Calculated properties

r²SCAN predicts that Ca8Ni2Ag [P-1] has a Ni 3d orbital occupancy per atom of 9.2, an occupied Ni 3d band centre relative to E_F of -1.54 eV, an Ag 4d orbital occupancy per atom of 9.9 and an occupied Ag 4d band centre relative to E_F of -4.98 eV. r²SCAN predicts that AcBiO4 [P21/c] has an Ac 5f orbital occupancy per atom of 0.4, a centre of gravity of the occupied Ac 5f states with respect to the top of the valence band of -1.55 eV, an O 2p orbital occupancy per atom of 4.9 and a centre of gravity of the occupied O 2p states with respect to the top of the valence band of -1.57 eV. r²SCAN+rVV10 predicts that KTl2RhCl6 [P21/c] has a K 3p orbital occupancy per atom of 6.0, a centre of gravity of the occupied K 3p states with respect to the top of the valence band of -12.65 eV, a Tl 6s orbital occupancy per atom of 1.9, a centre of gravity of the occupied Tl 6s states with respect to the top of the valence band of -3.52 eV, a Tl 6p orbital occupancy per atom of 0.8 and a Rh 4d orbital occupancy per atom of 7.6. r²SCAN+U gives Ba7CuFe6F34 [C2/m] a Ba 5p orbital occupancy per atom of 6.0, a centre of gravity of the occupied Ba 5p states with respect to the top of the valence band of -9.45 eV, a Cu 3d orbital occupancy per atom of 9.1, a centre of gravity of the occupied Cu 3d states with respect to the top of the valence band of -2.55 eV, a Fe 3d orbital occupancy per atom of 5.5 and a centre of gravity of the occupied Fe 3d states with respect to the top of the valence band of -5.44 eV.